* amorphous indium-gallium oxide (1:5 In:Ga), In atom (neighbours O at 2.10, 2.15, 2.18, 2.18, 2.21 and 2.42 Å; nearest metal Ga at 2.98 Å; 3.75 Å from the defect) at an O vacancy holding one H (charge 0; as H on metal; the missing O was bonded to 3 Ga; nearest metals Ga at 2.1 Å, Ga at 2.3 Å, Ga at 2.5 Å, Ga at 3.2 Å and In at 3.4 Å): LAK on r2SCAN geometries (remark: a learned potential made the glass; this form is never the stable one in HSE06) net s spin on the atom (in its PAW sphere) 0.002 electrons, net p spin on the atom (in its PAW sphere) 0.000 electrons, net d spin on the atom (in its PAW sphere) 0.000 electrons
* amorphous mixed oxide of indium, gallium and zinc in the atomic proportions 1:2:1, O atom (neighbours Ga at 1.93 Å (which has 3 O), In at 2.15 Å (6 O), In at 2.22 Å (5 O); 2.9 Å from the defect) at an O vacancy holding one H (charge 0; as H on metal; the missing O was bonded to 1 In, 2 Ga and 1 Zn; nearest metals Ga at 1.8 Å, In at 1.9 Å, Zn at 2.6 Å, Ga at 2.6 Å and In at 3.6 Å): HSE06 on r2SCAN geometries (remark: a learned potential made the glass; this form is never the stable one in HSE06) net s spin on the atom (in its PAW sphere) 0.007 electrons, net p spin on the atom (in its PAW sphere) 0.069 electrons
* a-InGaZnO4 (low density, 5.53 g/cc), O atom (neighbours Zn at 1.95 Å (which has 4 O), In at 2.08 Å (5 O), In at 2.08 Å (5 O); 3.44 Å from the defect) at an O vacancy with one H 3.2 Å away (charge 0; as H on metal; the missing O was bonded to 3 In and 1 Ga; the metals nearest to the vacant site are In at 1.9 Å, Zn at 2.1 Å, In at 2.3 Å, Ga at 3.0 Å and Ga at 3.5 Å): HSE06 on r2SCAN geometries (remark: a learned potential made the glass; this form is never the stable one in HSE06) net s spin on the atom (in its PAW sphere) 0.006 electrons, net p spin on the atom (in its PAW sphere) 0.051 electrons
* amorphous In-Ga-Zn oxide (In:Ga:Zn = 3:2:1), O atom (neighbours Ga at 1.85 Å (which has 3 O), Zn at 2.00 Å (4 O), Zn at 2.03 Å (4 O), In at 2.34 Å (6 O); 2.34 Å from the defect) at an O vacancy with one H 3.3 Å away (charge 0; as H on metal; the missing O was bonded to 1 Ga and 3 Zn; the metals nearest to the vacant site are Ga at 1.7 Å, In at 1.9 Å, Zn at 2.2 Å, Ga at 3.3 Å and In at 3.8 Å): DFT-r2SCAN (remark: a learned potential made the glass; this form is never the stable one in HSE06) net s spin on the atom (in its PAW sphere) 0.006 electrons, net p spin on the atom (in its PAW sphere) 0.082 electrons
* amorphous In-Ga-Zn oxide (In:Ga:Zn = 1:1:2), Ga atom (neighbours O at 1.84, 1.84, 1.88 and 1.90 Å; nearest metal In at 3.08 Å; 6.63 Å from the defect) at an O vacancy holding one H (charge 0; as H on metal; the missing O was bonded to 2 Ga and 1 Zn; nearest metals Ga at 1.5 Å, Zn at 2.0 Å, In at 3.0 Å, Zn at 3.2 Å and Zn at 3.3 Å): HSE06 on r2SCAN geometries (remark: a learned potential made the glass; this form is never the stable one in HSE06) net s spin on the atom (in its PAW sphere) 0.007 electrons, net p spin on the atom (in its PAW sphere) 0.006 electrons, net d spin on the atom (in its PAW sphere) 0.001 electrons
* amorphous In-Zn oxide (In:Zn = 5:1), In atom (neighbours O at 2.04, 2.11, 2.15, 2.19 and 2.55 Å; nearest metal In at 3.21 Å; 2.26 Å from the defect) at an O vacancy with one H 2.6 Å away (charge 0; as H on metal; the missing O was bonded to 3 In; the metals nearest to the vacant site are In at 2.0 Å, In at 2.1 Å, In at 2.3 Å, Zn at 3.3 Å and Zn at 3.3 Å): LAK on r2SCAN geometries (remark: a learned potential made the glass; it may ionize in a larger cell; this form is never the stable one in HSE06) net s spin on the atom (in its PAW sphere) 0.011 electrons, net p spin on the atom (in its PAW sphere) 0.003 electrons, net d spin on the atom (in its PAW sphere) 0.004 electrons
* amorphous gallium-zinc oxide (5:1 Ga:Zn), O atom (neighbours Ga at 1.81 Å (which has 4 O), Zn at 1.90 Å (4 O), Zn at 1.97 Å (5 O); 2.46 Å from the defect) at an O vacancy with two H 3.8 and 4.0 Å away (charge +1; as unbonded H and H on metal; the missing O was bonded to 3 Ga; the metals nearest to the vacant site are Ga at 1.7 Å, Ga at 2.1 Å, Ga at 2.5 Å, Ga at 3.0 Å and Ga at 3.4 Å): LAK on r2SCAN geometries (remark: a learned potential made the glass; this form is never the stable one in HSE06) net s spin on the atom (in its PAW sphere) 0.003 electrons, net p spin on the atom (in its PAW sphere) 0.057 electrons
* amorphous mixed oxide of indium, gallium and zinc in the atomic proportions 1:4:1, O atom (neighbours Ga at 1.86 Å (which has 4 O), Zn at 1.90 Å (4 O), Ga at 1.98 Å (4 O); 2.57 Å from the defect) at an O vacancy (charge +1; the missing O was bonded to 2 Ga and 1 Zn; nearest metals Ga at 1.7 Å, Ga at 2.5 Å, Zn at 2.6 Å, Ga at 2.9 Å and Ga at 3.5 Å): DFT-r2SCAN (remark: a learned potential made the glass; it may ionize in a larger cell; this form is never the stable one in HSE06) net s spin on the atom (in its PAW sphere) 0.013 electrons, net p spin on the atom (in its PAW sphere) 0.035 electrons
* amorphous mixed oxide of indium, gallium and zinc in the atomic proportions 2:1:3, In atom (neighbours O at 2.06, 2.09, 2.11, 2.23 and 2.23 Å; nearest metal Ga at 3.00 Å; 3.19 Å from the defect) at an O vacancy with one H 3.5 Å away (charge 0; as H on metal; the missing O was bonded to 1 Ga and 3 Zn; the metals nearest to the vacant site are Zn at 1.6 Å, Zn at 2.0 Å, Zn at 2.0 Å, Zn at 2.2 Å and Zn at 3.2 Å): DFT-r2SCAN (remark: a learned potential made the glass; this form is never the stable one in HSE06) net s spin on the atom (in its PAW sphere) 0.003 electrons, net p spin on the atom (in its PAW sphere) 0.003 electrons, net d spin on the atom (in its PAW sphere) 0.004 electrons
* amorphous gallium-zinc oxide (1:5 Ga:Zn), O atom (neighbours Ga at 1.85 Å (which has 3 O), Ga at 1.93 Å (5 O), Zn at 2.10 Å (4 O), Zn at 2.20 Å (4 O); 2.34 Å from the defect) at an O vacancy with one H 2.4 Å away (charge 0; as H on metal; the missing O was bonded to 1 Ga and 3 Zn; the metals nearest to the vacant site are Ga at 1.7 Å, Zn at 2.1 Å, Zn at 2.1 Å, Zn at 2.5 Å and Ga at 3.2 Å): HSE06 on r2SCAN geometries (remark: a learned potential made the glass; this form is never the stable one in HSE06) net s spin on the atom (in its PAW sphere) 0.007 electrons, net p spin on the atom (in its PAW sphere) 0.064 electrons
* amorphous In-Ga-Zn oxide (In:Ga:Zn = 3:1:1), Ga atom (neighbours O at 1.85, 1.85 and 2.03 Å; nearest metal In at 3.17 Å; 3.23 Å from the defect) with the most spin in its sphere at an O vacancy holding one H (charge 0; as H on metal; the missing O was bonded to 2 In and 2 Zn; nearest metals Zn at 1.8 Å, In at 2.1 Å, Zn at 2.5 Å, In at 2.5 Å and Zn at 3.7 Å): LAK on r2SCAN geometries (remark: a learned potential made the glass; it may ionize in a larger cell; this form is never the stable one in HSE06) net s spin on the atom (in its PAW sphere) 0.191 electrons, net p spin on the atom (in its PAW sphere) 0.125 electrons, net d spin on the atom (in its PAW sphere) -0.001 electrons
* amorphous mixed oxide of indium, gallium and zinc in the atomic proportions 5:1:6, In atom (neighbours O at 2.06, 2.10, 2.16, 2.23 and 2.37 Å; nearest metal Zn at 3.14 Å; 4.61 Å from the defect) at an O vacancy (charge +1; the missing O was bonded to 2 In and 2 Zn; nearest metals Zn at 2.1 Å, In at 2.1 Å, Zn at 2.2 Å, In at 2.3 Å and Ga at 3.7 Å): DFT-r2SCAN (remark: a learned potential made the glass; the structure isn't a minimum in HSE06; it may ionize in a larger cell; this form is never the stable one in HSE06) net s spin on the atom (in its PAW sphere) 0.005 electrons, net p spin on the atom (in its PAW sphere) 0.001 electrons, net d spin on the atom (in its PAW sphere) 0.000 electrons